Calculations on AgAuBaSiTe4 (C2, No. 5) with r²SCAN + SOC (remark: The undoped crystal's own electrons and holes change the coefficient by 10 μV/K or more up to 10¹⁸ per cm³ at 300 K, up to 10¹⁹ at 600 K and up to 10¹⁹ at 900 K, and the second set's often at heavier doping and lower temperature too. Those values hang on the gap, and on giving electrons and holes the same relaxation time. r2SCAN usually makes a gap too narrow. HSE06 gives these bands a gap of 0.44 eV) yield an electrical conductivity per relaxation time σ/τ of the undoped material at 300 K of 0.014 ×10¹⁸ per Ω m s, an electrical conductivity per relaxation time σ/τ of the undoped material at 600 K of 0.41 ×10¹⁸ per Ω m s and an electrical conductivity per relaxation time σ/τ of the undoped material at 900 K of 1.5 ×10¹⁸ per Ω m s.